Computed values

Within LAK, KBeP [P-6m2, no. 187] is found to have an average volume per atom of 21 Å3/atom. Experiment gives BiBr3 (P21/c) a density of 5720 kg/m³ (298 K). Within r²SCAN+D4, BiBr3 [C2/m] is found to have a density of 5.14 g/cm3 and a formation energy ΔE_cp relative to the most competing phases of -320 meV/atom. K2NaYBi2 [Ibam, no. 72] was studied in r²SCAN+rVV10, where its density equals 4.40 g/cm3 and its cohesive energy E_c equals 2.79 eV atom⁻¹. CoRhSe4 [P2/m] was studied in r2SCAN, where its site magnetic moment (max.) equals 1.60 μB, its net magnetization equals 0.18 T, its magnitude of the spin polarisation P at the Fermi energy equals 16 % and its magnetic energy difference ΔE = E_other − E_FM (lowest-energy other order) equals 10 meV per magnetic atom.